Computed values

The recoil ejection of Cl from the surface of initially bare Ge(100), with buckled dimers (p(2×2)), then modified (added Cl: 3.1 per nm²) (kick along the outward normal to the Cl atom, which has 1 Cl-Ge bond to the surface and is outermost, 1.28 nm² cell at 0 K, one trajectory after a recoil of 4.041 eV) was studied in r2SCAN molecular dynamics, where its height of the Cl atom above its initial position at 13.14 fs equals 0.58 Å, its height of the Cl atom above its initial position at 25 fs equals 1.02 Å, its height of the Cl atom above its initial position at 42.73 fs equals 1.55 Å, its height of the Cl atom above its initial position at 65.66 fs equals 2.06 Å and its height of the Cl atom above its initial position at 92.35 fs equals 2.55 Å.